Calculated properties

r2SCAN+rVV10 run on hydroxylated anatase TiO2(001), with 4.7 terminal OH per nm², N atom (in C10H31N5Ta; bonded to 2 C and Ta; one of 4 alike) of reacted Ta(NMe2)5 (turned into C10H31N5Ta (with H from the slab, on O)), coverage 0.78 per nm² (remark: the real surface's full reconstruction is left out; other products may be lower) finished: N–C bond length = 1.45 Å, N–Ta bond length = 2.02 Å, height above the topmost non-hydrogen atom of the adsorbate-free surface = 4.5 Å
HSE06 on r2SCAN geometries run on amorphous phase of In-Ga-Zn-O with 10:1:1 cation stoichiometry, O atom (bonded to 4 In at 2.09 to 2.24 Å), melt-quench model no. 6, without defects (remark: such values missed their lab check; a learned potential made the glass) finished: ¹⁷O quadrupolar coupling constant C_Q = 3.40 MHz
PBEsol on HSE06 geometries run on bixbyite diindium trioxide, complex formed by indium-site germanium and indium-site magnesium, charge +1, spin 1/2, on the In site with 6 O at a mean 2.18 Å and the In site with 6 O at a mean 2.19 Å, about C1 symmetry, nucleus: In with 5 O at 2.09 to 2.19 Å, 2.6 Å from the atom with the most spin (remark: a lower, rearranged state exists) finished: CQ(¹¹⁵In) = -127 MHz, Voronoi spin population of the atom = 0.000 electrons
RPBE ΔSCF on r2SCAN+rVV10 geometries run on uncovered (110) face of tantalum, O atom (bonded to 3 Ta of the surface) of reacted NO (split into N (on Ta) and O (on Ta)), surface concentration Γ = 0.81 nm⁻² (remark: not checked against measurements; other products may be lower) finished: XPS chemical shift of O 1s vs. O bonded to 2 H in H₂O(g) (adsorbate-free surface work function added) = -4.62 eV
rev-vdW-DF2 run on atomic Ru adlayer on Al/Ru-terminated RuAl(110), cell cross-section 1.01 nm^2 (remark: lies above a mixture of thinner and denser layers in rev-vdW-DF2) finished: electron work function at a surface coverage of 3.9 nm⁻² = 4.76 eV, q_Bader per adsorbate (average, 3.9 nm⁻²) = -0.30 e, electron work function at a surface coverage of 9.9 nm⁻² = 4.93 eV, q_Bader per adsorbate (average, 9.9 nm⁻²) = -0.29 e, electron work function at a surface coverage of 11.8 nm⁻² = 5.11 eV, q_Bader per adsorbate (average, 11.8 nm⁻²) = -0.31 e
r²SCAN run on moly disilicide (I4/mmm), (001) cleavage through a layer of substitutional Nb on Mo sites, C11b-type structure, Nb coverage 2.44 nm⁻² (1 per 4 in-plane primitive cells), neutral supercell, cut across a 1.33 Å interplanar gap, both faces Si-terminated, Nb on the post-cleavage relaxed surface finished: partial charge on niobium from Bader analysis = 0.87 e, minimum Nb-Si distance = 2.57 Å, Nb height above the topmost host atom = -0.97 Å
HSE06 run on rocksalt magnesium monoxide, complex formed by magnesium-site boron and magnesium-site lithium, charge +1, spin 1/2, about Cs symmetry, nucleus: Mg with 6 O at 2.04 to 2.14 Å, 2.14 Å from the atom with the most spin, mean of 2 alike (remark: HSE06, which gave the structure, may spread the hole too far; the isotropic part lacks core polarization) finished: smallest-magnitude principal value of the ²⁵Mg hyperfine tensor = 1.75 MHz, principal value of A(²⁵Mg) with the second-largest magnitude = 2.41 MHz, principal value of A(²⁵Mg) with the greatest magnitude = 2.45 MHz
r²SCAN run on non-polar orthorhombic (Pbcn) Hf0.5Zr0.5O2 with S on 1.56% of the anion sites, σ = 0, single SQS configuration, Hf₁₆Zr₁₆O₆₃S (remark: not checked against measurements) finished: smallest of the three pseudocubic lattice parameters = 4.971 Å, pseudocubic lattice parameter bpc, with apc ≤ bpc ≤ cpc = 5.237 Å, length of the longest pseudocubic cell edge = 5.734 Å
transition-state theory on ωB97M-V//r2SCAN+rVV10 run on chlorinated m-HfO₂(1̄11) with 9.2 Cl/nm², ligand transfer Cl* + Htfac → tfac* + HCl (tfac = trifluoroacetylacetonate), which hands tfac to a top Hf atom (originally bonded to 4 O and 3 Cl), 1.31 nm^2 surface supercell (remark: r2SCAN+rVV10 missed its lab check on barriers; a higher saddle may lie on the way; a lower path may exist; includes the strain of a crowded layer) finished: log10 of the rate of passing over the activation barrier in s⁻¹ per available site, gas reactant at 1 Torr, 150 °C = -10.8, log10 of the rate of passing over the activation barrier in s⁻¹ per available site, gas reactant at 1 Torr, 250 °C = -8.8, log10 of the rate of passing over the activation barrier in s⁻¹ per available site, gas reactant at 1 Torr, 350 °C = -7.4, log10 of the kinetic constant in s⁻¹ for the adsorbed molecule passing over the barrier at 150 °C = -5.0, log10 of the kinetic constant in s⁻¹ for the adsorbed molecule passing over the barrier at 250 °C = -1.7, log10 of the kinetic constant in s⁻¹ for the adsorbed molecule passing over the barrier at 350 °C = 0.5
LAK with a full core hole on r2SCAN geometries run on amorphous phase of In-Ga-Zn-O with 1:3:6 cation stoichiometry, O atom (of a hydroxyl; neighbours Zn at 1.96 Å (which has 4 O), Zn at 2.00 Å (4 O), Zn at 2.21 Å (4 O); H at 0.979 Å; 0.98 Å from the defect) at interstitial H (charge +1; as a hydroxyl; nearest metals Zn at 2.4 Å, Zn at 2.4 Å, Zn at 2.6 Å, Ga at 2.8 Å and Zn at 2.8 Å), spectral broadening 1 eV, measured ZnO peak used as the energy calibration standard (remark: not checked against measurements; a learned potential made the glass; includes a lasting rearrangement of the glass) finished: σ_abs at the only O K-edge peak = 1.44 Mb
HSE06 run on (V_O + H) near the interface of amorphous SiO₂ with overlying orthorhombic Hf₀.₅Zr₀.₅O₂(100), in orthorhombic Hf₀.₅Zr₀.₅O₂, 3.0 Å from interface 1 (remark: one site in one model; includes a wider rearrangement of the stack; not checked against measurements) finished: Eb(H) at constant q = -1 (vs. free H atom, Eb > 0 means bound) = 2.82 eV, binding energy (positive if bound) relative to a free H atom (Fermi level at the CBM of orthorhombic Hf0.5Zr0.5O2) = 2.42 eV
RPBE//r2SCAN+rVV10 run on (0001) face of 4H-SiC with one hydrogen atom bonded to every surface silicon atom, etch step (*C)Si(OH)3 + H2O(g) + H2O(g) → *CH + H2O(g) + Si(OH)4(g) (H2O breaking the last Si-C back bond, with a second H2O as the proton's relay; once the site has reacted with 2 H2O), supercell cross-section 0.98 nm² (remark: not checked against measurements; on the hexagonally stacked one of this polytype's two terraces) finished: ΔE_ads of the co-adsorbed reactant pair (negative if favorable) = -0.48 eV